2H-AlN, B substituting for Al next to B substituting for Al, charge +1, spin 1/2, about C1 symmetry, nucleus: N with 1 B at 1.66 Å and 3 Al at 1.93 to 1.95 Å, 2.49 Å from the atom with the most spin by DFT-HSE06 → principal component of A(¹⁴N) with the smallest absolute value 11.1 MHz, nitrogen-14 hyperfine interaction tensor eigenvalue with the middle absolute value 11.2 MHz, largest-magnitude principal value of the ¹⁴N hyperfine tensor 24.9 MHz, part of the ¹⁴N hyperfine constant a_iso due to core-electron spin polarization -4.29 MHz
3C-SiC in F4̄3m, No. 216, Si interstitial, 3C polytype, charge +2, spin 1, about C3v symmetry, nucleus: C with 4 Si at 1.88 to 1.89 Å, 5.67 Å from the atom with the most spin, mean of 9 alike by DFT-HSE06 (remark: the ground state is unsure; the cell is far too small for this state) → isotropic HFCC for ¹³C 7.69 MHz, dipolar ¹³C hyperfine coupling constant T (A∥ = a_iso + 2T) 0.04 MHz, net unpaired spin inside the atomic Voronoi polyhedron 0.004 electrons, Ns↑ − Ns↓ in the atom's PAW sphere 0.002 electrons, net p-electron spin within the atom's projector augmented-wave sphere -0.001 electrons
Si(100)(2×1) with 0.5 ML NH₂ and 0.5 ML H paired on each dimer, with NH₂ confined to one side of the row, N atom (bonded to 3 Si of the surface) of reacted NF3 (split into N (on Si) and 3 × F (on Si)), adsorbed at an areal density of 0.85/nm² by PBEsol ΔSCF on r²SCAN+rVV10 geometries (remark: other products may be lower) → N 1s binding energy (referenced to the vacuum level of the adsorbate-free surface, calibrated to one measured line) 401.41 eV
β-phase Si₃N₄ (0001) surface with areal densities of 6.0 NH₂/nm² and 6.0 NH/nm², band of the C-H stretch of CH2 bonded to C and N (the higher in wavenumber of 2 such; one mode per cell) at the reacting site before the step N-Hf(NH2)(NEtMe)2* + NH3 → N-Hf(NH2)2(NEtMe)* + HNEtMe (earlier: Hf(NEtMe)4 binds at N-H and loses NEtMe as HNEtMe, then NH3 replaces the grafted group's NEtMe with NH2, releasing HNEtMe), simulation cell of 1.5 nm² by DFT-PBEsol (remark: not checked against measurements) → absolute IR intensity A per cell (E-field perpendicular to the surface) 4.6 km/mol
*Mo(NH₃)(PF₃)₃ → *Mo(NH₃)(PF₃)₂ + *PF₃ on β-Mo₂N(001) (Mo/N-terminated) by optB88-vdW//rev-vdW-DF2 (remark: the same calculation in rev-vdW-DF2 missed its lab check; a lower path, on which other bonds change too, may exist; only an estimate, as no saddle converged) → forward activation barrier from the adsorbed reactant 0.48 eV
gaseous Rh(HCOO)(chd), chd: 1,3-cyclohexadiene by ωB97X-D3(BJ) → electric dipole magnitude 2.93 D
Zn at the Σ9 (114)[1-10] symmetric tilt grain boundary in bcc W, substituting for W, 1.17 solute atoms per nm² by r²SCAN + Landauer transport (remark: this method missed its lab check on pure metals' clean boundaries; may not be converged) → added area-specific resistance vs. the undoped boundary 0.030 fΩ m², resistance-area product 1.35 fΩ m², average electron reflection coefficient 54.0 %, ballistic Landauer conductance per unit area 0.4002 ×10¹⁵ S/m²
amorphous indium gallium zinc oxide with an atomic ratio of In:Ga:Zn = 2:1:3, O atom (bonded to 1 In, 1 Ga and 2 Zn; 3.83 Å from the defect) at an O vacancy holding one H (charge +1; as H on metal; the missing O was bonded to 2 In and 2 Zn; nearest metals Zn at 1.8 Å, In at 2.0 Å, In at 2.5 Å, Zn at 2.7 Å and In at 3.5 Å) by LAK on r²SCAN geometries (remark: such values missed their lab check; a learned potential made the glass) → ¹⁷O quadrupole coupling C_Q (eQV_zz/h) -2.70 MHz
pristine (110) facet of Nb, ordered monolayer of the carboxylic acid C9H18O2 (R-COOH → RCOO* + ½ H2, R = octyl), molecules packed at 4.34 per nm², 1 to a cell by rev-vdW-DF2 (remark: not checked against measurements; a carboxylate has bent over, and binds through its carbon too) → SAM formation energy per molecule vs the unfunctionalized surface and gas-phase precursor (negative if exothermic) -3.75 eV, area-normalized reaction energy with respect to the uncoated substrate and the vapor (negative values favorable) -16.3 eV/nm²
amorphous In2O3, O atom (neighbours In at 2.00 Å (which has 5 O), In at 2.08 Å (6 O), In at 2.11 Å (5 O)), defect-free, quenched sample 7, 1 eV broadening, energy scale calibrated to ZnO's measured peak by LAK with a full core hole on r²SCAN geometries (remark: such values missed their lab check; a learned potential made the glass) → O K-edge onset energy (σ = 0.25 Mb) 531.37 eV, center of gravity of the O K-edge absorption from 528 to 548 eV 538.46 eV, location of the 1st of 3 maxima in the O K-edge absorption cross-section 532.8 eV, energy of the 2nd of 3 peaks in the O K-edge XANES 536.4 eV, O K-edge absorption peak energy (3rd of 3 peaks) 541.4 eV
monoclinic InGaZnO₄ in P2/m, No. 10, F at an interstitial site next to Li substituting for Zn, Ga and Zn ordered in rows, charge +1, spin 3/2, about C1 symmetry, nucleus: O with 2 Ga at 1.85 to 2.10 Å, 3.9 Å from the atom with the most spin by r²SCAN on HSE06 geometries (remark: in a test radical the isotropic part was over 25% off the all-electron value) → isotropic ¹⁷O HFCC -24.5 MHz, axial component of the ¹⁷O hyperfine tensor, (A∥ − A_iso)/2 -27.4 MHz
silanol-terminated SiO₂ (α-cristobalite, (101) face) with 4.9 single ≡Si–OH sites per nm², Cl atom (in Cl2Si; bonded to Si; accepting an H bond from O; one of 2 alike) of the adsorbed product of the step O-H* + O-SiCl3* → (O)2SiCl2* + HCl (earlier: SiCl4 binds at O-H and loses Cl as HCl), adsorbed at an areal density of 0.61/nm² by PBEsol ΔSCF on r²SCAN+rVV10 geometries (remark: its lab check passed, but had no case like this; the product may have lower forms) → Cl 2p3/2 binding energy (referenced to the vacuum level of the adsorbate-free surface, calibrated to one measured line) 206.42 eV
non-crystalline In-Ga oxide of metal composition In:Ga = 1:1, Ga atom (with a share of the trapped electrons; neighbours O at 1.86, 1.87 and 1.91 Å; nearest metal In at 2.60 Å; 4.75 Å from the defect) at interstitial H (charge -1; as a hydroxyl; nearest metals In at 2.4 Å, Ga at 2.6 Å, In at 2.8 Å, Ga at 3.1 Å and Ga at 3.3 Å) by HSE06 ΔSCF on r²SCAN geometries (remark: not checked against measurements; a learned potential made the glass; metals trap two of the electrons, and in HSE06 such forms are almost never as stable as charge +1; without the cell's charged background, about 0.2 eV higher per unit of positive charge) → ΔBE(Ga 2p) relative to the Ga mean in the defect-free film -0.40 eV
Mo3Si in Pm-3n, Cr3Si-type structure, in tension along [110], other stresses relaxed by DFT-r2SCAN (remark: this method missed its lab check; in r2SCAN an instability sets in before the peak) → ideal tensile strength (first maximum of the true stress) 32.1 GPa, ideal strength to Young's modulus ratio 0.096
zinc-blende ZnSe in F-43m, vacancy on Zn's site, charge -2, no free-carrier scattering, 1e20 defects/cm³, 300 K, relaxation-time approximation by HSE06 (partly with r²SCAN force constants) + T-matrix and Boltzmann transport (remark: the same calculation in r2SCAN missed its lab check on dopants that give free carriers; the defect's scattering is probably a little low; a lower structure may have been missed; this charge state may not be the stable one) → phonon frequency at 50% cumulative lattice thermal conductivity 1.1 THz, phonon mean free path (MFP) at which cumulative κ reaches 50% of the total 130 nm
P adsorbed on Si/Ti-terminated TiSi(210), axes b < c < a, 1.0 P atoms/nm², most stable site by rev-vdW-DF2 → perpendicular height of phosphorus measured from the outermost atoms of the clean surface 1.20 Å, nearest P–Si separation 2.30 Å, nearest P–Ti separation 2.40 Å, partial charge on P from Bader analysis -0.93 e
clean GaP(001)-2×4 mixed-dimer model, reaction H2O(g) → OH* + H* (dissociative adsorption; OH goes to the Ga atom and H to the P atom) at the two atoms of one dimer (bare Ga and bare P), simulation cell of area 2.36 nm² by RPBE//r²SCAN+rVV10 (remark: r2SCAN+rVV10 missed its lab check on barriers) → barrier height ΔE‡ referenced to the adsorbed reactant state 0.75 eV, energy of the transition state with respect to the infinitely separated reactants 0.55 eV, reverse activation barrier Ea,r 0.95 eV
SiBr₂* scission to SiBr* + Br* on Si-terminated ZrSi₂ (021) (axis convention c < a < b) by optB88-vdW//rev-vdW-DF2 (remark: the same calculation in rev-vdW-DF2 missed its lab check) → forward activation barrier from the adsorbed reactant 0.19 eV, transition-state level on the energy profile, with the gas-phase reactant as zero -2.14 eV
non-crystalline Ga-Zn oxide of metal composition Ga:Zn = 2:1, Ga atom (neighbours O at 1.83, 1.86 and 1.90 Å; H at 1.58 Å; nearest metal Ga at 3.10 Å; 1.58 Å from the defect) at an O vacancy holding two H (charge +2; as one H on metal and a hydroxyl; the missing O was bonded to 2 Ga and 2 Zn; nearest metals Ga at 1.7 Å, Ga at 2.3 Å, Zn at 2.4 Å, Zn at 2.5 Å and Ga at 3.5 Å) by DFT-r2SCAN (remark: such values missed their lab check; a learned potential made the glass; the sign means little, as η is near 1) → ⁷¹Ga quadrupole coupling constant (C_Q) 21.8 MHz, quadrupole asymmetry parameter η 0.88
gas-phase proton-transfer reaction MoCl₅ + PH₃ → Mo(PH₂)Cl₄ + HCl by ωB97X-D3(BJ) → reaction entropy change ΔS at 298 K and a pressure of 1 bar -6.0 J/(mol K), vibrational zero-point term in ΔrH -0.5 kJ/mol
Zn₂SiO₄ glass, reaction Si-O + HCl → Si-Cl + H-O of one molecule with one Si-O bond, product, representative 1.61 Å bond, attacked Si with 4 O neighbours, leaving O with 1 Si + 2 Zn neighbours at 108° and 143° to the bond by r²SCAN+rVV10 (remark: a learned potential made the glass; other bonds change too; the molecule falls apart with no barrier; the attacked bond doesn't fully break) → r(Si_attacked–O_leaving) 1.68 Å, Si···Cl separation of the attacked centre and the guest molecule's Cl 2.72 Å, Cl(molecule)–H(transferred) distance 3.68 Å, separation between the departing oxygen and the hydrogen being transferred 0.97 Å
cubic BN, H at an interstitial site next to Si substituting for B, charge +1, spin 1/2, about C3v symmetry, nucleus: Si with 1 H at 1.63 Å and 4 N at 1.70 Å, part of the defect, 1.63 Å from the atom with the most spin by PBEsol on HSE06 geometries (remark: this charge is never the stable one) → net unpaired spin inside the atomic Voronoi polyhedron 0.037 electrons
HfF₄(1̄11), reaction Hf* + F* + SiCl4(g) → HfCl* + SiFCl3(g) at a top Hf atom (originally bonded to 6 F), cell area 1.78 nm² by HSE06-D3(BJ)//r²SCAN+rVV10 (remark: not checked against measurements) → reaction energy of ligand uptake -0.30 eV
dicobalt hexacarbonyl tert-butylacetylene adsorbed on bare GaN(10-10), not dissociated, surface concentration 0.55E14 cm-2 by HSE06-D3//r²SCAN+rVV10 (remark: not checked against measurements; at best metastable, as a reacted form is lower in r2SCAN+rVV10) → Ead (negative values indicate attraction to the surface) -4.32 eV